Computed values

We ran PBEsol ΔSCF on r²SCAN+rVV10 geometries on a Ru atom (bonded to 3 O of the surface) of the adsorbed product of the step O-H* + O-Ru(EtCp)* → (O)2Ru* + EtCpH (earlier: Ru(EtCp)(dmpd) binds at O-H and loses dmpd as Hdmpd; dmpd = 2,4-dimethylpentadienyl) on amorphous SiO2 with 4.1 OH per nm² (coverage 0.69 per nm²) (remark: its lab check passed, but had no case like this; one small patch, and a learned potential made the glass; the surface is metastable, as it has a lower form; its calibration, in a metal, may not carry over; the product may have lower forms; less sure, as electrons probably drifted into a level that the hole pulls down; about the mean of a spin-split line; functionals disagree widely; less sure for a transition metal in a compound) and found that its core-level Ru 3d5/2 binding energy (from the vacuum level of the adsorbate-free surface, calibrated to one measured line) is 288.15 eV.

We ran RPBE ΔSCF on r²SCAN+rVV10 geometries on a Ru atom (bonded to 4 C, and to 2 Ru and 2 Al of the surface) of intact adsorbed (benzene)(1,3-cyclohexadiene)ruthenium on clean RuAl(110) surface (1.00 nm⁻² coverage) (remark: its lab check passed, but had no case like this; partly dissociated, with a bond stretched by over 18%; its calibration, in a metal, may not carry over; at best metastable, as a reacted form is lower; less sure for a transition metal in a compound) and found that its core-level Ru 3d5/2 binding energy (from the Fermi level, calibrated to one measured line) is 279.45 eV.

When a Ru atom (bonded to 4 O, and to O of the surface) of intact adsorbed RuO4 on clean m-HfO2(001) (0.95 nm⁻² coverage) is calculated with r²SCAN ΔSCF on r²SCAN+rVV10 geometries (remark: its lab check passed, but had no case like this; the surface is metastable, as it has a lower form; its calibration, in a metal, may not carry over; a bond of the surface opens; less sure, as electrons probably drifted into a level that the hole pulls down; functionals disagree widely; less sure for a transition metal in a compound), the core-level Ru 3d5/2 binding energy (from the vacuum level of the adsorbate-free surface, calibrated to one measured line) is 291.34 eV.

We ran PBEsol ΔSCF on r²SCAN+rVV10 geometries on a surface Ru atom (bonded to 9 Ru, and to 2 C of the adsorbate; 0.1 Å above the adsorbate-free surface's top heavy atom) beside intact adsorbed CoCp2 on bare Ru(0001) (coverage 0.99 per nm²) (remark: its lab check passed, but had no case like this; may be in another magnetic state) and found that its core-level Ru 3d5/2 binding energy (from the Fermi level, calibrated to one measured line) is 279.58 eV and its core-level Ru 3d5/2 binding-energy shift (relative to the substrate's own line) is -0.41 eV.